wurtzite gallium(III) nitride in #186, O-on-N substitution neighboring a Ga-site vacancy, charge +1, spin 3/2, about Cs symmetry, nucleus: Ga with 4 N at 1.93 to 1.94 Å, 1.93 Å from the atom with the most spin, mean of 2 alike, the higher in isotropic coupling's size of 2 such; HSE06 (remark: a state with opposed spins is lower; the ground state is unsure; the isotropic part lacks core polarization); ⁶⁹Ga A-tensor eigenvalue of least magnitude: -35.0 MHz; gallium-69 hyperfine parameter along the principal axis of second-strongest coupling: -35.2 MHz; ⁶⁹Ga principal hyperfine coupling constant (largest in magnitude): -36.2 MHz